DFT results

rutile titanium(IV) oxide (P4<sub>2</sub>/mnm, tetragonal), Pt-on-Ti substitution, charge -1, spin 1/2, about D2h symmetry, nucleus: Ti with 6 O at 1.91 to 2.01 Å, 2.95 Å from the atom with the most spin, mean of 2 alike / HSE06 (remark: not checked against measurements) / C<sub>Q</sub>(⁴⁷Ti): 18.6 MHz / asymmetry parameter of the electric-field-gradient (EFG) tensor: 0.76
beta-gallium sesquioxide (C2/m, monoclinic), pair made of a Li-on-Ga substitution and a Ti-on-Ga substitution, charge 0, spin 1/2, on the Ga site with 4 O at a mean 1.84 Å and the Ga site with 6 O at a mean 2.00 Å, about C1 symmetry, nucleus: Ti with 6 O at 1.75 to 2.21 Å, part of the defect, 4.52 Å from the atom with the most spin / PBEsol on HSE06 geometries (remark: not checked against measurements) / C<sub>Q</sub>(⁴⁷Ti): -37.0 MHz